Calculated properties

Formula & System & Method & Remark & Net s spin on the atom (in its PAW sphere) [electrons] & Net p spin on the atom (in its PAW sphere) [electrons] & Net d spin on the atom (in its PAW sphere) [electrons] \\
\hline
amorphous In-Ga-Zn oxide (In:Ga:Zn = 3:1:1) & In atom (neighbours O at 2.07, 2.12 and 2.15 Å; nearest metal Ga at 3.15 Å; 1.52 Å from the defect) with the most spin in its sphere at an O vacancy (charge +1; the missing O was bonded to 2 In and 1 Zn; nearest metals In at 1.5 Å, In at 2.5 Å, Zn at 2.7 Å, Ga at 3.2 Å and In at 3.5 Å) & HSE06 on r2SCAN geometries & a learned potential made the glass; this form is never the stable one in HSE06 & 0.232 & 0.100 & -0.002 \\